Calculated properties

[DFT (PBEsol)] ordered Ta0.5Nb0.5Ru3 [P4/mmm, #123], +1.5% (100) biaxial strain: DOS near E_F (about ±0.2 eV) = 1.170 states/eV per atom, strain-induced change in total energy = 6.710 meV/atom, mean in-plane stress σ_∥ (positive = tensile) = 5.125 GPa
[optB88-vdW] ZrTaTi2Si4 [Cmmm, #65], -2.25% (001) biaxial strain: DOS near E_F (about ±0.2 eV) = 0.534 states/eV per atom
[DFT (PBE)] Pt3NiAl4 [R3, #146] (remark: doubtful): DOS near E_F (about ±0.2 eV) = 0.205 states/eV per atom
[DFT (r2SCAN)] NaAgSc2Te2Se2 [P4/mmm, #123]: DOS near E_F (about ±0.2 eV) = 0.221 states/eV per atom